First-principles data

PET-OMat-S (machine-learned potential) predicts that K1 O3 Ru1 in R3̄m, No. 166 has a volume of 14.9 Å³/atom.